Calculated properties

* Sc₄Se₄S [I4/m]: r2SCAN meta-GGA formation energy per atom -2.0 eV/atom
* LiBa2Mg2Al5N8 [P-1], (100) surface: HSE06, as a correction to r2SCAN (remark: about 1.7 eV more on a face of like energy) EA (HSE06) -0.96 eV, HSE06 ionisation potential (IP) for the lowest-energy facet 2.64 eV
* eta-carbide Mo₃Ni₃C: r2SCAN meta-GGA mass density 9.53 g/cm³, E_hull (compound itself excluded from the hull) 45 meV/atom, cohesive energy of the solid 5.54 eV/atom, DOS at the Fermi level 1.10 per eV per atom
* manganese iron boride (MnFeB₂) [Pmc2₁]: r2SCAN meta-GGA weighted surface energy of the Wulff shape 2.44 J/m2, surface area fraction of the dominant form on the equilibrium crystal shape 32 %, degree of flatness of the equilibrium particle shape 1.06, particle elongation (Gibbs–Wulff construction) 1.07, ECS sphericity 0.93, formation energy E_f of 5 nm NPs -0.206 eV/atom
* potassium lanthanum sulfide (KLaS₂) [R3̄m]: r2SCAN+rVV10 bulk modulus B 42 GPa
* Ta3NbO4(AsO4)4 [P21]: r2SCAN meta-GGA formation energy per atom -2.2 eV/atom
* quartz (SiO₂) [P3₁21]: r2SCAN meta-GGA interband spacing to the next-higher band at the electron band edge 3.49 eV, smallest energy separation to the next band among states near the valence band maximum 0.05 eV, hole effective mass in the lightest direction 2.42 m_0, m_h* along the heaviest direction 9.59 m_0, magnitude of the exchange splitting of the valence band edge 0.00 eV, VB1–VB2 splitting at the VBM 0.44 eV
* beryllium platinum bromide (BePtBr₆) [P1]: HSE06 hybrid DFT calculated band gap 2.2 eV
* ZrOSe [P213]: HSE06 hybrid DFT calculated band gap 3.0 eV
* C₃F₄ [Pbcn]: r2SCAN+rVV10 shear modulus G 10 GPa, elastic modulus 25 GPa
* V₆SiC₄ [Cmcm]: r2SCAN meta-GGA volume 10 Å³ per atom
* cubic perovskite CsMgF₃: r2SCAN meta-GGA calculated band gap 8.0 eV
* TiGeAs [P4/nmm], (111) surface: r2SCAN meta-GGA surface energy σ 1.1 J/m2
* Sn₃O₄F₄ [Pbcn]: r2SCAN+rVV10 net magnetic moment μ 0.0 μB/atom
* CdMnSiO5 [C2/c], neutral O vacancy, O-rich: r2SCAN meta-GGA formation energy E_f 2.5 eV
* gallium arsenide (GaAs) [Pnnm]: r2SCAN meta-GGA formation energy per atom -0.4 eV/atom; vs experimental value: GaAs (F-43m): formation enthalpy = -71 kJ/mol (298 K)
* Ti-Ir-Al compound Ti₃Ir₄Al [I4/mmm]: r2SCAN meta-GGA formation energy per atom -1.0 eV/atom
* copper manganese chromium oxide (CuMn₂CrO₆) [C2/m]: r2SCAN+U shear modulus G 34 GPa, elastic modulus 91 GPa
* CrTa16Mo7O48 [P-1]: r2SCAN+U bulk modulus B 180 GPa
* Ir-Pt-Be-Ga compound Ir₇PtBe₂Ga₆ [P4mm]: r2SCAN meta-GGA formation energy per atom -0.5 eV/atom
* Nb-Pd-Pt-Au compound Nb₃Pd₂Pt₆Au [C2/m], (001) surface: r2SCAN meta-GGA workfunction 5.0 eV
* lead platinum tin oxide (Pb₂PtSn₃O₁₂) [Cmmm]: r2SCAN+rVV10 mass density 8.61 g/cm³, E_hull (compound itself excluded from the hull) 42 meV/atom, cohesive energy of the solid 4.57 eV/atom
* Hf₁₂N₁₅H [R3]: r2SCANh volume 11 Å³ per atom
* scandium copper antimonide (ScCuSb) [R3m], (101̄1) surface: r2SCAN meta-GGA surface energy σ 1.3 J/m2
* NdMg2 [Fd-3m]: r2SCAN meta-GGA shear modulus G 21 GPa, elastic modulus 54 GPa
* potassium lead oxide (K₂PbO₂) [P1̄]: r2SCAN meta-GGA formation energy per atom -1.4 eV/atom
* V13S24 [P-31m]: r2SCAN meta-GGA mass density 3.56 g/cm³, E_hull (compound itself excluded from the hull) 29 meV/atom, cohesive energy of the solid 4.63 eV/atom, DOS at the Fermi level 0.41 per eV per atom
* Ca2Ir2In [Immm]: r2SCAN meta-GGA shear modulus G 40 GPa, elastic modulus 104 GPa
* Mg₆Sb₂Te₃ [I4̄m2]: HSE06 hybrid DFT calculated minimum vertical gap between the valence and conduction bands 2.08 eV, calculated band gap with SOC 1.88 eV
* Al₂CS [Pna2₁], (320) surface: r2SCAN meta-GGA (remark: may be polar) surface energy σ 1.5 J/m2
* zirconium indium carbide (Zr₄InC₂) [P6₃/mmc], (202̄1) surface: r2SCAN meta-GGA surface energy σ 1.9 J/m2
* Ca2LaCd2Ge2O8(AsO4) [I41/acd]: r2SCAN meta-GGA shear modulus G 46 GPa, elastic modulus 121 GPa